Calculated properties

Compound	Space group	Case	Functional	Result
cubic LaTa4O12	Im-3m, cubic	neutral O vacancy defect, 34-atom host supercell, chemical potentials taken from the elemental phases	MACE-MPA-0 (machine-learned potential)	energy of formation 1.14 eV
monoclinic Y3Sc2AlIn2N8	P2/m, monoclinic	-	PBEsol	mean Sc–neighbor distance (6 nearest neighbors) 2.319 angstrom; mean Al–neighbor distance (6 nearest neighbors) 2.229 angstrom
tetragonal Ti2FePd9	P4/mmm, tetragonal	Hf atom occupying a Ti lattice site, site fraction 1/8	PET-OMat-S (machine-learned potential)	energy of substitution -0.88 eV
monoclinic Zr3S2Se3Te	Cm, monoclinic	isolated sheet, 2 ML	r2SCAN+D3(BJ)	calculated smallest valence-to-conduction band gap at the same k-point 0.379 eV